According to PET-OMat-S (machine-learned potential), rhombohedral AlV2N (space group R-3m, No. 166) has an elastic stiffness coefficient c44 of 33.41 GPa and a ν (Hill average) of 0.328.
At the MACE-MPA-0 (machine-learned potential) level, hexagonal Ti4GeN3 (space group P63/mmc, No. 194) shows an elastic stiffness coefficient c44 of 146.4 GPa and a ν (Hill average) of 0.240.
According to MACE-MPA-0 (machine-learned potential), Sr2PdCuAs2 (space group P-6m2) has an elastic stiffness coefficient c44 of 29.31 GPa, a ν (Hill average) of 0.271, a longitudinal acoustic velocity (polycrystalline average) of 4.195 km s⁻¹, a polycrystalline transverse sound velocity of 2.353 km s⁻¹ and a θD from elastic constants of 272.1 K.
At the SevenNet-0 (machine-learned potential) level, Sc2Co3Ge (space group P63/mmc) shows an elastic stiffness coefficient c44 of 39.41 GPa, a maximum phonon frequency at Γ (simulation cell) of 315.1 cm⁻¹, a ν (Hill average) of 0.340, a longitudinal acoustic velocity (polycrystalline average) of 5.315 km s⁻¹, a polycrystalline transverse sound velocity of 2.618 km s⁻¹ and a θD from elastic constants of 361.5 K.
According to PET-OMat-S (machine-learned potential), rhombohedral NiPd3Co3 (space group R3m, No. 160) has an elastic stiffness coefficient c44 of 61.08 GPa, a ν (Hill average) of 0.324, a longitudinal acoustic velocity (polycrystalline average) of 5.260 km s⁻¹, a polycrystalline transverse sound velocity of 2.682 km s⁻¹ and a θD from elastic constants of 380.8 K.
According to MACE-MPA-0 (machine-learned potential), CaNi4Ge6 (space group I-42m) has an elastic stiffness coefficient c44 of 45.47 GPa, a ν (Hill average) of 0.341, a longitudinal acoustic velocity (polycrystalline average) of 4.701 km s⁻¹, a polycrystalline transverse sound velocity of 2.309 km s⁻¹ and a θD from elastic constants of 305.9 K.
At the DFT (r2SCAN) level, tetragonal K2CsI3 (space group I4/mmm, No. 139) shows an elastic stiffness coefficient c44 of 2.97 GPa, a ν (Hill average) of 0.289, a longitudinal acoustic velocity (polycrystalline average) of 2.353 km s⁻¹, a polycrystalline transverse sound velocity of 1.282 km s⁻¹ and a θD from elastic constants of 115.4 K.
At the DFT (PBEsol) level, BaGeAs2 (space group I-42d) shows an elastic stiffness coefficient c44 of 13.67 GPa, a maximum phonon frequency at Γ (simulation cell) of 267.1 cm⁻¹, a ν (Hill average) of 0.317, a longitudinal acoustic velocity (polycrystalline average) of 3.536 km s⁻¹, a polycrystalline transverse sound velocity of 1.831 km s⁻¹ and a θD from elastic constants of 201.7 K.
At the EAM (force field) level, tetragonal Pd2Pt3Co5 (space group P4/mmm, No. 123) shows an elastic stiffness coefficient c44 of 96.89 GPa and a ν (Hill average) of 0.361.
According to PET-OMat-S (machine-learned potential), rhombohedral Sn6Cu5Co (space group R-3, No. 148) has an elastic stiffness coefficient c44 of 42.63 GPa, a ν (Hill average) of 0.337, a longitudinal acoustic velocity (polycrystalline average) of 3.917 km s⁻¹, a polycrystalline transverse sound velocity of 1.944 km s⁻¹ and a θD from elastic constants of 244.0 K.
According to EAM (force field), trigonal AgPt8 (space group P-31m, No. 162) has an elastic stiffness coefficient c44 of 58.04 GPa, a ν (Hill average) of 0.392, a longitudinal acoustic velocity (polycrystalline average) of 4.184 km s⁻¹, a polycrystalline transverse sound velocity of 1.764 km s⁻¹ and a θD from elastic constants of 240.6 K.
At the DFT (PBEsol) level, rhombohedral AlCdAsSe (space group R3m, No. 160) shows an elastic stiffness coefficient c44 of 22.62 GPa, a ν (Hill average) of 0.314, a longitudinal acoustic velocity (polycrystalline average) of 4.463 km s⁻¹, a polycrystalline transverse sound velocity of 2.323 km s⁻¹ and a θD from elastic constants of 264.1 K.